First-principles data

1. WGeSi (Cmmm): PBE formation energy per atom -0.1 eV per atom